First-principles data

formula, symmetry, method, result
Cu6InAuS4, R-3, DFT-PBEsol, lattice constant a 5.713 Å; density ρ 7.067 g/cc; average nearest-neighbor distance 2.410 Å
Pb3Se2Te, Immm, DFT-PBEsol, lattice constant a 4.390 Å; cell parameter along the b axis 6.237 Å; lattice constant c 13.18 Å; density ρ 8.347 g/cc; average nearest-neighbor distance 3.060 Å